Crystal  System  Functional  Result
aqueous [Co(C3H3O4)(H2O)5]⁺  octahedral, quartet, ligand bound by 1 carboxyl O, protonated at carboxyl O; ligand, in any protonation state: malonate  B3LYP-D4/C-PCM with 12 explicit outer waters  Co–O(ligand carboxyl) bond distance (mean) 2.111 Å; average Co–O distance to the coordinated water molecules 2.142 Å; number of H-bonds donated to outer-shell waters 9; number of hydrogen bonds accepted from outer-sphere water molecules 4
aqueous species Co(C₅H₈NO₂)(H₂O)₄⁺  octahedral, quartet, ligand bound by 1 amine N and 1 carboxyl O; ligand, in any protonation state: L-prolinate  B3LYP-D4/C-PCM with 12 explicit outer waters  Co–O(ligand carboxyl) bond distance (mean) 2.076 Å; ⟨r(Co–N_amine)⟩ 2.139 Å; average Co–O distance to the coordinated water molecules 2.160 Å; number of H-bonds donated to outer-shell waters 8; number of hydrogen bonds accepted from outer-sphere water molecules 6
[Co(C₃H₂O₄)(OH)(H₂O)₃]- in aqueous media  octahedral, quartet, ligand bound by 2 carboxyl O; ligand, in any protonation state: malonate  B3LYP-D4/C-PCM with 12 explicit outer waters  Co–O(ligand carboxyl) bond distance (mean) 2.141 Å; mean cobalt–oxygen distance for coordinated OH⁻ 2.010 Å; average Co–O distance to the coordinated water molecules 2.195 Å; number of H-bonds donated to outer-shell waters 7; number of hydrogen bonds accepted from outer-sphere water molecules 9